DFT results

Pt [Fm-3m, no. 225], Ag solute substituting for Pt at the edge dislocation with Burgers vector 1/2⟨110⟩, Burgers vector 1/2⟨110⟩, line along ⟨112⟩, glide plane (111), one defect per 9.6 Å of line by RPBE on PBEsol geometries (remark: the same calculation in r2SCAN missed its lab check in other metals) -> binding energy to the dislocation (positive if they attract) 0.29 eV